crystal & case & theory & remark & result \\
\hline
alpha-cristobalite SiO2 (101) surface carrying 4.9 × 10¹⁴ single silanols/cm² & band of the C-C stretch of CH bonded to two C and Hf (the lower in wavenumber of 2 such; 2 modes per cell) at the reacting site after the step O-H* + HfCp2Cl2 → O-Hf(C5H5)2Cl* + HCl, cell covering 1.6 square nanometres & DFT-PBEsol & the product may have lower forms & average length of the stretching bonds 1.418 Å \\
pre-reactive complex of the abstraction Al(CH3)3 + F → Al(CH2)(CH3)2 + HF in the gas phase & total electron spin 1/2 & PBE0-D3(BJ)//ωB97X-D3(BJ) & not checked against measurements & relative enthalpy ΔH at 298 K (isolated reactants taken as zero) -344.8 kJ/mol \\